DFT results

We ran DFT-PBEsol on MgAl2SnO6 (R3, No. 146) and found that its total (electronic + ionic) dielectric constant is 11.2.

When PbSnZn2Te4 (I-4) is calculated with DFT-PBEsol (remark: without LO-TO splitting), the highest optical phonon frequency at Γ is 173 cm^-1.

We ran DFT-HSE06 on Nb5Cu (P4/mmm, No. 123) (remark: doubtful: it includes the strain energy of another functional's geometry) and found that its formation energy per atom is 0.07 eV per atom.

When Be2Mg2SeTe3 (P-4m2) is calculated with DFT-PBEsol (remark: doubtful), the harmonic average of the effective mass of holes over crystal directions is 0.390 m0.

When Ag2HgCl2Br2 (C2, No. 5) (+2.25% shear, axes [001] and [010]) is calculated with evGW@r2SCAN, the calculated bandgap is 3.59 eV.

We ran DFT-HSE06 on BaAgAsSe3 (P2_1/m, No. 11) and found that its calculated bandgap is 0.69 eV.

When YAgS2 (P3m1, No. 156) is calculated with DFT-PBEsol, the formation energy per atom is -1.38 eV per atom.

When B3 BeS (+2% [110] uniaxial strain) is calculated with PET-OMat-S+D3(BJ) (machine-learned potential), the energy difference ΔE with respect to the unstrained lattice is 2.877 meV atom⁻¹ and the axial stress under uniaxial loading (tensile positive) is 3.319 GPa.